r2SCAN meta-GGA predicts that CoCu₃Sc₄ (P4/mmm) has an elastic constant C13 of 68.97 GPa, an elastic constant C33 of 149.3 GPa, an elastic constant C44 of 50.19 GPa, a largest spin moment on one atom of 1.313 μB, a Poisson's ratio (Hill average) of 0.287 and a longitudinal speed of sound in a polycrystal of 5.463 km/s. DFT (PBEsol) predicts that Cu₂PtRh (R3m) has an elastic constant C13 of 137.8 GPa, an elastic constant C33 of 354.2 GPa, an elastic constant C44 of 57.46 GPa, a Poisson's ratio (Hill average) of 0.332, a longitudinal speed of sound in a polycrystal of 5.015 km/s and a transverse speed of sound in a polycrystal of 2.514 km/s. DFT (PBEsol) predicts that Fe₅NiPd₃Pt (P4mm) has an elastic constant C13 of 157.6 GPa, an elastic constant C33 of 303.9 GPa, an elastic constant C44 of 123.3 GPa, a largest spin moment on one atom of 2.927 μB, a Poisson's ratio (Hill average) of 0.296 and a longitudinal speed of sound in a polycrystal of 5.511 km/s. DFT (PBEsol) predicts that InRhSrZn (R3m) has an elastic constant C13 of 37.75 GPa, an elastic constant C33 of 64.47 GPa, an elastic constant C44 of 19.74 GPa, a Poisson's ratio (Hill average) of 0.338, a longitudinal speed of sound in a polycrystal of 3.590 km/s and a transverse speed of sound in a polycrystal of 1.776 km/s.